DFT results

rev-vdW-DF2 predicts that the reaction CH2CNH* → CH2CN* + H* on Si-terminated NiSi2(111) has a N-H bond length in the transition state (breaking bond) of 1.49 Å, an absolute value of the transition-state imaginary frequency, frozen slab of 1285 cm⁻¹, a q_Bader(ads) at the TS of -1.70 e and a ΔZPE‡ (forward) of -0.18 eV. DFT (LDA) predicts that polar o-Hf0.5Zr0.5O2 with 6.25% of the cations replaced by Ga and 1.56% of the O sites left vacant as compensation ((001) film at -3% biaxial strain, one quasi-random Hf15Zr15Ga2O63 cell, uniform polarization reversal with the polar and spacer layers swapping roles) (remark: the same calculation in r2SCAN+rVV10 missed its lab check; real films switch at far lower fields) has a forward intrinsic coercive field (maximum-slope estimate from the switching path) of 10.0 MV/cm and an intrinsic switching field from the maximum slope of the energy path, backward of 6.1 MV/cm. transition-state theory on HSE06-D3(BJ)//r2SCAN+rVV10 gives the reaction O-AlEt2* + H2O + H2O → O-AlEt(OH)* + C2H6 + H2O (co-reactant's ligand exchange; following O-H* + AlEt3 → O-AlEt2* + C2H6; the grafted Al is bonded to one O and one OH of the surface) on silanol-terminated SiO2(101) in the α-cristobalite structure, α_OH = 4.9 OH/nm² (single silanols only) (1.63 nm² cell) (remark: r2SCAN+rVV10 missed its lab check on barriers) a log₁₀ of the first-order rate constant for reaction from the adsorbed state, in s⁻¹, at 100 °C of 3.1, a log₁₀ of the first-order rate constant for reaction from the adsorbed state, in s⁻¹, at 200 °C of 4.9, a log₁₀ of the first-order rate constant for reaction from the adsorbed state, in s⁻¹, at 300 °C of 6.1 and a log₁₀ of the first-order rate constant for reaction from the adsorbed state, in s⁻¹, at 400 °C of 7.0. r2SCAN on rescaled RPBE geometries gives a C_i center in nickel (Ni) in Fm-3m (ferromagnetic, most stable site, C next to 6 Ni, C taken from CH4 with release of H2) (remark: the same calculation in RPBE missed its lab check on heats of solution; this functional tends to overestimate metals' moments) an energy of solution ΔE_sol (ZPE not included) of 2.44 eV and a solution energy including RPBE zero-point energy of 1.88 eV. DFT-HSE06 gives O vacancy with added Se near the amorphous Al2O3/amorphous InGaZnO4 interface (0.6 Å into the amorphous Al2O3 from interface 1) (remark: one site in one model) a total spin magnetization in charge state +1 of 1 μ_B, a d(Se–Al), shortest bond of the Se atom, q = +1 of 2.578 Å, a q_IAO(Se), charge state +1 of -0.06 e and a largest atomic Hirshfeld spin population, on Se, charge state +1 of 0.55 μ_B. ωB97M-V/SMD//B3LYP-D4 with 12 explicit outer waters and a learned potential's vibrations predicts that the aqueous conversion of [La(HO2)2(H2O)5]⁺ (tricapped trigonal prismatic, singlet, ligand bound by 2 O and 2 OH, protonated at coordinated O ×2) to [La(HO2)2(H2O)4]⁺ (dodecahedral, singlet, ligand bound by 2 O and 2 OH, protonated at coordinated O ×2) (balanced by liquid water; ligand, in any protonation state: peroxide) (remark: not checked against measurements; unsure by about 10 kJ/mol) has a change in standard Gibbs free energy at 25 °C of 9.0 kJ/mol. transition-state theory on ωB97M-V//r2SCAN+rVV10 predicts that the reaction Mo(CO)6 → Mo(CO)5* + CO at a full inhibitor layer of butylphosphonic acid (bound by BuPO3H2 + OH* → PC4H10O3* + H2O; 5.4 per nm²) on a-Al2O3 slab with 7.2 surface OH per nm² (1.11 nm² cell, gas at 10 Pa) (remark: not checked against measurements; a structure isn't fully relaxed; from a constrained structure, not a true saddle; one patch of a glass that a learned potential made; the reference layer relaxed to a lower form; the slab has a lower form; with estimated vibrations) has a common logarithm of the forward reaction rate coefficient (per second, from the adsorbed state) at 250 °C of -107.6. PBEsol (partly with r2SCAN force constants) + T-matrix and Boltzmann transport gives a Ga_C center in 4H-carborundum in P63mc (4H polytype, hexagonal (h) C site, charge +1, 2 unpaired electrons, no free-carrier scattering, 1e20 defects/cm³, averaged over directions) (remark: the same calculation in r2SCAN missed its lab check on dopants that give free carriers; leaves out scattering by the defect's spin or reorientation; from a small supercell, whose images affect the defect strongly; sensitive to a small gap between the defect's levels) a phonon thermal conductivity at room temperature with the defect's mass mismatch but unchanged force constants of 198 W/m·K. DFT-HSE06 predicts that a Nb_i center in elemental silicon (Si) (charge +1, spin 1, about C3v symmetry, nucleus: Si with 4 Si at 2.33 to 2.36 Å, 4.82 Å from the atom with the most spin, mean of 3 alike) (remark: sensitive to the k-mesh) has a spin-up minus spin-down electron count in the atom's Voronoi cell of 0.027 electrons, an integrated s spin density inside the atomic PAW sphere of 0.004 electrons, a site-projected net spin of p character (PAW sphere) of 0.010 electrons and a d contribution to the site's PAW-sphere spin magnetisation of 0.002 electrons. DFT-r2SCAN predicts that an In atom (bonded to 5 O; to 6 O without the defect; 2.43 Å from the defect) at an O vacancy holding one H (charge +1; as H on metal; the missing O was bonded to 2 In and 2 Ga; nearest metals Ga at 1.8 Å, Ga at 2.0 Å, In at 2.3 Å, In at 2.4 Å and Ga at 3.4 Å) in a-InGaZnO (In:Ga:Zn = 4:1:1) (remark: such values missed their lab check, which had only other elements; a learned potential made the glass) has a ¹¹⁵In NMR quadrupolar coupling parameter C_Q of 232 MHz and an electric field gradient asymmetry parameter of 0.86. DFT-PBEsol gives Ti-doped monoclinic HfO2 (P21/c) with 6.25% of cation sites substituted (clamped to the polar phase's (001) plane at -1% biaxial strain, in its own lowest orientation, one quasi-random Hf30Ti2O64 cell) (remark: not checked against measurements) a ΔE relative to the polar Pca2_1 film of -56.5 meV per formula unit. DFT-r2SCAN predicts that a Zn atom (bonded to 4 O; 3.55 Å from the defect) at interstitial H (charge +1; as a hydroxyl; nearest metals Zn at 2.4 Å, In at 2.5 Å, Zn at 2.8 Å, Zn at 2.9 Å and Ga at 3.2 Å) in InGaZnO4 (amorphous, low density, 4.75 g/cm³) (remark: not checked against measurements; a learned potential made the glass; includes a lasting rearrangement of the glass; without the cell's charged background, about 0.2 eV higher per unit of positive charge; with the core hole its sign may differ) has a Zn 1s binding energy shift without final-state effects, relative to the Zn average in the defect-free film of -0.18 eV and an initial-state Zn 1s core-level shift (CLS) from the same atom's binding energy in the pristine structure of -0.05 eV. PBEsol on rescaled r2SCAN geometries (VASP) gives Ti on Al's site at the coherent twin boundary on (111) in Al in Fm-3m (relative to its site in the bulk) (remark: not checked against measurements; the reference site may not be converged) a site energy ΔE in a hexagonal (ABA) stacking environment, 0.0 Å from the central plane of the planar defect of -0.006 eV and an E_site at d = 2.3 Å from the fault center (cubic layer) of 0.084 eV. B2GP-PLYP-D3(BJ)//ωB97X-D3(BJ) gives the gas-phase dissociative ionization e⁻ + Co(CO)(NO)(NCMe) → Co(CO)(NO)⁺ + MeCN + 2 e⁻ (NCMe: acetonitrile) (remark: not checked against measurements) a 0 K thermochemical threshold energy of 8.39 eV. DFT-r2SCAN predicts that Mn at the fcc Rh Σ9 (114)[1-10] symmetric tilt GB (substituting on the most open Rh site, one solute atom per 1.23 nm²) (remark: this method missed its lab check) has a dopant or impurity segregation energy, bulk Rh substitutional site as zero (negative if trapped) of -0.34 eV. r2SCAN+rVV10//rev-vdW-DF2 predicts that the reaction SiH2F2(a) → SiHF2(a) + H(a) on RhSi(011) in the MnP structure with Si termination (axes b < a < c) (remark: not checked against measurements) has an energy of reaction with all species adsorbed separately of -1.04 eV. DFT-HSE06 gives F on O's site in HfO2 in Pca21 (in its lowest form at each charge) (remark: not checked against measurements) a (1+/1-) thermodynamic transition level above the valence band edge of 5.51 eV, a pressure derivative of the (+1/-1) level position above the valence-band maximum of 12 meV/GPa and a d[E_C − ε(+1/-1)]/dP of -3 meV/GPa. B2GP-PLYP-D3(BJ)//ωB97X-D3(BJ) gives the gas-phase EI fragmentation SnF2(OH)2 + e⁻ → [SnF(OH)2]⁺ + F + 2e⁻ (remark: not checked against measurements) a 0 K thermochemical threshold energy of 13.36 eV. DFT-HSE06 predicts that P_B in free-standing monolayer h-BN (remark: depends on the cell's size; a lower bound, as the guest's own compounds aren't counted; not checked against measurements) has an E_f(q=0) under B-rich conditions with black P as the P reference of 2.99 eV and an E_f(q=0) under N-rich conditions with black P as the P reference of 0.32 eV. optB88-vdW//rev-vdW-DF2 gives the surface reaction CHC* + O* ⟶ C2* + OH* on the Mo(110) slab (remark: not checked against measurements) an energy of reaction with all species adsorbed separately of 0.97 eV. ωB97M-V//ωB97X-D3(BJ) predicts that gaseous TeCl (name: tellurium monochloride) has an energy change of the cation on relaxation from the neutral geometry of -0.06 eV and an anion relaxation energy (E_relaxed − E_neutral geometry) of -0.12 eV. ωB97X-D3(BJ) predicts that gaseous LuI3 (name: lutetium triiodide) has a vibrational wavenumber in the harmonic approximation (mode 1 out of 6, lowest first) of 27 cm⁻¹, a vibrational wavenumber in the harmonic approximation (mode 2 out of 6, lowest first) of 39 cm⁻¹, a vibrational wavenumber in the harmonic approximation (mode 3 out of 6, lowest first) of 41 cm⁻¹, a vibrational wavenumber in the harmonic approximation (mode 4 out of 6, lowest first) of 161 cm⁻¹, a vibrational wavenumber in the harmonic approximation (mode 5 out of 6, lowest first) of 223 cm⁻¹ and a vibrational wavenumber in the harmonic approximation (mode 6 out of 6, lowest first) of 223 cm⁻¹. r2SCAN-D4//PBE0-D3(BJ) gives the gas-phase reaction Al(CH3CH(CH2)CH3)2(N(CH3)2) → Al(CH3CH(CH2)CH2)(CH3CH(CH2)CH3) + HN(CH3)2 (remark: the same calculation in ωB97M-V missed its lab check on main-group barriers; the saddle lies below the separated products) an enthalpy barrier at 298 K for one step of 149.3 kJ/mol. RPBE + transition-state theory with r2SCAN vibrations gives the Ca surface vacancy on CrB-structured CaSi(001) with mixed Ca–Si termination (ideal cut) (remark: the same calculation in r2SCAN missed its lab check on pure metals' adatoms; its lowest form is Si vacancy plus Si on Ca's site; a lower path may exist; this ideal face wouldn't be stable in equilibrium) a log10 of the single-defect diffusivity transverse to [100] in cm² s⁻¹ at 300 °C of -20.0. DFT-HSE06 predicts that a vacancy of O in rutile SnO2 in P42/mnm (charge +1, spin 1/2, about C2v symmetry, nucleus: Sn with 6 O at 2.06 to 2.08 Å, 3.76 Å from the atom with the most spin, mean of 2 alike) has a spin-up minus spin-down electron count in the atom's Voronoi cell of 0.003 electrons and an integrated s spin density inside the atomic PAW sphere of 0.004 electrons. r2SCAN+rVV10 gives the reaction Ta(NtBu)(NMe2)3 → C10H26N4Ta* + H* (by C-H scission; Ta(NtBu)(NMe2)3 = (tert-butylimido)tris(dimethylamido)tantalum) at a full inhibitor layer of (dimethylamino)trimethylsilane (bound by SiMe3(NMe2) → SiC5H14N* + ½ H2; 1.9 per nm²) on bare Ru(0001) (1.57 nm² cell) (remark: an unconfirmed saddle; the inhibitors move aside, over an unknown barrier) a Bader net atomic charge of the reacting Ru at the saddle point of 0.05 e, a Bader net atomic charge of the reacting C at the saddle point of 0.26 e and a Bader net atomic charge of the reacting H at the saddle point of -0.08 e. binary-encounter-Bethe (BEB) theory on Hartree-Fock orbitals with an ωB97M-V threshold predicts that gaseous In(OMe)3 (name: trimethoxoindium) (remark: not checked against measurements) has a Maxwellian electron-impact ionization rate coefficient at T_e = 2 eV of 4e-16 m³/s, a Maxwellian electron-impact ionization rate coefficient at T_e = 3 eV of 3.1e-15 m³/s, a Maxwellian electron-impact ionization rate coefficient at T_e = 5 eV of 2e-14 m³/s and a Maxwellian electron-impact ionization rate coefficient at T_e = 10 eV of 1.1e-13 m³/s. one-shot HSE06 on r2SCAN+rVV10 orbitals and geometries predicts that an unsupported 8-cation-layer Hf0.5Zr0.5O2 (112) slab cleaved from the tetragonal P42/nmc phase (indexed on a 3.6 × 3.6 × 5.2 Å cell, Hf and Zr in alternate planes, with 1 × (3 O replaced by 2 N) on each face per 37 Å² cell) (remark: this method missed its lab check; it may have no barrier to the lower form; only metastable; the k-mesh can miss a band edge) has an IE from the bulk valence band edge (higher-E_vac face) of 7.01 eV and an ionization energy from the bulk VBM at the surface with the lower vacuum level of 6.93 eV. DFT-r2SCAN gives SnO2 (tetragonal, P42/mnm) with 1.56% F occupancy of the O site (8.6×10²⁰ cm⁻³) (periodic array of neutral dopants, at the undoped r2SCAN lattice, no spin-orbit coupling) (remark: the same calculation in HSE06 missed its lab check) a rigid-band optical mass m*_opt along c of the undoped crystal at matched electron density of 0.332 m0 and a m*_opt ⊥ c (undoped host, rigid bands, same n) of 0.405 m0. rev-vdW-DF2 with HSE06 band edges gives a La_Ti center in anatase (titanium(IV) oxide) (with the pure elements as reservoirs) (remark: not converged with the cell's size; not checked against measurements) a defect formation energy E^f for a mid-gap Fermi level of 3.14 eV and a q minimizing the formation energy E_f(q) at E_F = E_g/2 above the VBM of -1 e. DFT-r2SCAN predicts that an Au_i center in beta-trisilicon tetranitride in P63/m (net spin 0 μB at charge +1 and 1 μB at charge 0) (remark: such energies were too low in their lab check) has a vertical emission energy for recombination of a conduction band electron with the defect in charge state +1 of 1.52 eV, a vertical photoionisation energy for electron release from charge state 0 of 3.36 eV, an E_em for hole capture at q = 0 (vertical, if radiative) of 1.63 eV and an E_abs for hole photoemission to the valence band from q = +1 (vertical) of 3.47 eV. DFT (LDA) gives a 3R-like MoSi2N4 homobilayer with the stacking sequence AbBcBbA BcCaCcB (sites lettered from the bottom, anions in capitals) (remark: not checked against measurements) a VBM relative to the vacuum level above of -5.409 eV and an E_C − E_vac,top of -3.813 eV.